First-principles data

Pb4SSe3 (Pmm2); PBE (remark: doubtful: the gap is so narrow that the bands may be inverted); harmonic mean of the directional hole effective masses 0.118 mₑ
GeBi3SbS7 (P3m1); optB88-vdW; harmonic mean of the directional hole effective masses 0.457 mₑ